(100)-oriented AlAgO2 surface (Pna2_1) by r2SCAN → surface energy 1.28 J/m^2
(311)-oriented Al4ZrHo surface (F-43m) by r2SCAN → surface energy 1.62 J/m^2
Hg3ZnSe4 (I-42m), (001) surface, another cut by r2SCAN → surface energy 0.57 J/m^2
(10-11)-oriented In4CdP4S surface (R3m) by r2SCAN → surface energy 0.91 J/m^2